Calculations on an ordered monolayer of the thiol C4H10S (R-SH → RS* + ½ H2, R = butyl) on bare Nb(110) surface with rev-vdW-DF2 (remark: this kind of calculation missed its lab check) yield a most stable coverage by energy per molecule (among 3.72, 4.34 and 5.21) of 3.72 molecules/nm².